[HSE06] Ti₂MnIn (Cmmm): volume = 15.8 Å³/atom
[r²SCAN] CoNi₃Pd₂ (P2/m): net moment = 0.83 μB/atom
[PBEsol] TaVIr₂O₈ (Immm): volume = 10.7 Å³/atom
[r²SCAN] 1T-PdSe₂, uniaxial [0001] strain of -2%: mean transverse strain = 0.335 %
[PBEsol] V₂PdN (R3̄m) (remark: doubtful): Drude plasma energy (along c) = 3.920 eV, resistivity times mean free path, ρλ (along c) = 12.43 10⁻¹⁶ Ω m²
[r²SCAN] GeO₂ (Pna2₁): lowest optical phonon at the zone centre (negative if imaginary) = 87.66 cm⁻¹
[PET-OMAD-S (machine-learned potential)] La3ScS4 (Cmmm): energy of formation = -2.01 eV/atom
[r²SCAN] Hf₂PbN (P6₃/mmc) (remark: without LO-TO splitting): top optical phonon = 508 cm-1
[LDA] BaSrCa2N8 (P2) (remark: doubtful: it includes the strain energy of another functional's geometry): energy of mixing from SrCaN4 and BaCaN4 in the C2 structure = 8.339 meV/atom
[r²SCAN] LaRu (Pm3̄m): energy of formation = -0.05 eV/atom
[PET-OMat-S (machine-learned potential)] Ti5TaSb2 (P-4m2): bulk modulus = 116 GPa
[PBEsol] In3P2Sb (Cm): lowest optical phonon at the zone centre (negative if imaginary) = 32.19 cm⁻¹